DFT-r2SCAN gives an O atom (bonded to 2 In and 2 Zn; 3.41 Å from the defect) at interstitial H (charge -1; as a hydroxyl; nearest metals Zn at 2.5 Å, In at 2.7 Å, In at 2.7 Å, Zn at 3.1 Å and In at 3.3 Å) in a-InGaZnO4 (low density, 5.24 g/cc) (remark: not checked against measurements; a learned potential made the glass; it may ionize in a larger cell; metals trap two of the electrons, and in HSE06 such forms are almost never as stable as charge +1; includes a lasting rearrangement of the glass; without the cell's charged background, about 0.2 eV higher per unit of positive charge; with the core hole its sign may differ) an initial-state O 1s core-level binding energy shift relative to the O average in the defect-free film of 0.21 eV and an O 1s BE shift (initial state only, same atom, defective minus pristine) of -0.14 eV.